{"formula": "Dy₂O₃", "sg": "Ia3̄", "case": "silicon interstitial", "xc": "DD-RSH-CAM", "remark": "a lower state may be missing; the host's gap may be too wide; this method missed its lab check; 4f levels left out", "(4+/2+) transition level above the valence band [eV]": 4.46, "(4+/2+) transition level below the conduction band [eV]": 2.28, "(2+/0) transition level above the valence band [eV]": 5.27, "(2+/0) transition level below the conduction band [eV]": 1.46}
{"formula": "α-Al₂O₃", "case": "germanium-for-aluminum substitution", "xc": "G₀W₀@r²SCAN + r²SCAN relaxation energies", "remark": "a charge may not be stable; an unsure finite-size correction; the host's gap may be too narrow; not converged with the cell's size; not checked against measurements", "(2-/3-) triple acceptor level above the valence band [eV]": 8.70}
{"formula": "ZnTe", "sg": "F4̄3m", "case": "sodium interstitial", "xc": "HSE06 + a hydrogenic model with r²SCAN's band mass", "remark": "a lower state may be missing; spin-orbit coupling matters here, and is left out; this method missed its lab check", "(+/0) donor level above the valence band [eV]": 2.31, "donor ionization energy (+/0) [eV]": 0.02}
{"formula": "borosilicate glass with four B for every 15 Si, containing one interstitial Mo atom", "case": "mean over cells' lowest sites", "xc": "r²SCAN+rVV10 on r²SCAN geometries", "remark": "not checked against measurements; the glass is a bond-switching model; inside a band", "(3+/2+) triple donor level above the valence band [eV]": -0.18}
{"formula": "substitutional defect Ta_Mo in an unsupported 2H-MoSe₂ sheet one monolayer thick", "xc": "rev-vdW-DF2", "remark": "such values missed their lab check", "acceptor ionization energy (0/-) [eV]": 0.43, "(0/-) acceptor level below the conduction band [eV]": 1.07, "CTL (0/-1) w.r.t. vacuum [eV]": -5.11}
{"formula": "monoclinic HfO2", "sg": "P21/c", "case": "Fe on Hf's site, net spin 4 μB at charge 0 and 5 μB at charge -1", "xc": "HISS", "remark": "the spin is unsure; this method missed its lab check", "acceptor ionization energy (0/-) [eV]": 0.86, "(0/-) acceptor level below the conduction band [eV]": 5.71}
{"formula": "2H-WS2", "sg": "P63/mmc", "case": "interstitial P", "xc": "HSE06 hybrid DFT", "remark": "a lower state may be missing; this method missed its lab check", "acceptor ionization energy (0/-) [eV]": 0.15, "(0/-) acceptor level below the conduction band [eV]": 1.44}
{"formula": "wurtzite ZnO", "sg": "P63mc", "case": "Au on Zn's site", "expt.": "ZnO (P63mc): defect level above the valence band = 450 meV (for Au, acceptor, on Zn site)", "xc": "r²SCAN with HSE06 band edges", "remark": "spin-orbit coupling matters here, and is left out; less sure for a partly filled d or f shell; the host's gap may be too narrow; this method missed its lab check", "(+/0) donor level above the valence band [eV]": 0.83, "donor ionization energy (+/0) [eV]": 1.72, "acceptor ionization energy (0/-) [eV]": 1.65, "(0/-) acceptor level below the conduction band [eV]": 0.90}